Computed values

compound	space group	case	theory	result
Be₃B₁₃N₁₅	R3m, #160	-	r²SCAN	average volume per atom 6.4 Å3/atom
Rb₂NaCeF₆ (rubidium sodium cerium fluoride)	Fm-3m, #225	-	r2SCAN+U	K_0 38 GPa
Na₂CuAl₃Si₃ (sodium copper aluminum silicide)	Imm2, #44	(001) face	r²SCAN	specific surface energy 0.26 J/m²
Pb₂HfS₄ (lead hafnium sulfide)	Pbam, #55	-	r2SCAN+rVV10	D_calc 6.99 g cm⁻³; decomposition energy ΔE_d (compound minus competing phases) 28 meV atom⁻¹; E_coh 4.74 eV per atom